First-principles data

At the DFT-r2SCAN level, AlV<sub>2</sub>C [R3m, rhombohedral] shows a density of 4.936 g/cm³, a mean distance to the nearest neighbour of 2.187 Å, a lattice constant a of 2.883 Å, a lattice constant c of 19.75 Å and a shortest distance from V to another atom of 2.008 Å. As measured, AlV2C (P63/mmc) has a density of 4.81 g/cm³ (polycrystal).

At the DFT-r2SCAN level, Pd<sub>12</sub>Mn<sub>3</sub>Zr [P4/mmm, tetragonal] shows a density of 10.46 g/cm³, a mean distance to the nearest neighbour of 2.763 Å, a lattice constant a of 3.940 Å, a lattice constant c of 15.68 Å and a mean distance from the Zr site to its 12 nearest neighbours of 2.804 Å.